r²SCAN predicts that CoHf₄Ge (P4/mcc) has a number of 4p electrons per germanium atom in filled states of 3.1 and an occupied Ge 4p band centre relative to E_F of -3.18 eV.
r2SCAN+U predicts that SrEuVO2Br2 (I4mm) has a number of 5d electrons per europium atom in filled states of 1.0, a Eu 5d-band center vs. VBM (occupied states) of -5.51 eV, a number of 4f electrons per europium atom in filled states of 7.0, a Eu 4f-band center vs. VBM (occupied states) of -0.18 eV, a number of 3d electrons per vanadium atom in filled states of 3.5 and a V 3d-band center vs. VBM (occupied states) of -2.10 eV.
r2SCAN+rVV10 gives K2PmSmS4 (P2/m) (remark: 4f levels left out) an energy above the convex hull of 0.0 meV/atom and a theoretical density of 3.88 g/cm^3.
r²SCAN gives VMg₆H₁₆ (Fm3̄m) a K_0 of 58 GPa.
r²SCAN gives ScMg3Rh3 (Cmmm) a DOS at E_F of 0.33 per eV per atom.
r²SCAN gives Sr2PdAu4Ga3 (P-4m2) a theoretical density of 9.93 g/cm^3.
r2SCAN+rVV10 shifted to the HSE06 gap predicts that YbRb₂I₄ (I4/mmm) has a n_⊥c (λ = 589 nm) of 1.79 and a n_c(589 nm) of 1.76.
r2SCAN+rVV10 gives C13H16Cl3NO7 (P-1) a closest H–N contact distance of 1.01 angstrom, a closest C–H contact distance of 1.09 angstrom, a closest C–O contact distance of 1.21 angstrom, a nearest-neighbour C–C distance of 1.49 angstrom and a closest C–Cl contact distance of 1.77 angstrom.
r²SCAN predicts that RuCo₂Sc₃ (P4/mmm) has an E_f of -0.39 eV/atom.
r²SCAN gives SrRh2Si9 (C2/c) an E_f of -0.36 eV/atom.
r²SCAN predicts that AlPd₃Mg₂ (P3̄m1) (remark: metallic, and in good metals electrons carry most of the heat) has a ratio of bulk to shear moduli (K/G) of 3.10, a speed of longitudinal sound waves of 4.96 km/s, a shear wave velocity of 2.36 km/s, a mean sound velocity v_m of 2.65 km/s, a T_Debye of 319 K and a minimum lattice thermal conductivity κ_min of 0.88 W/m·K.
r²SCAN gives the 119Sn Mössbauer spectrum of BaSn3O4 (P-62c) a δ_IS (Sn, rel. to CaSnO₃ or SnO₂) of 2.47 mm/s, a Sn quadrupole splitting of 2.31 mm/s, an electric field gradient V_zz at Sn of -27.0 ×10²¹ V/m² and an EFG asymmetry (Sn) of 0.47.